{"formula": "Bi2Sb2SeTe5", "sg": "C2/m", "case": "2D form, 1L", "xc": "PET-MAD-S 1.6+D3(BJ) (machine-learned potential)", "cleavage energy [J/m2]": 0.33}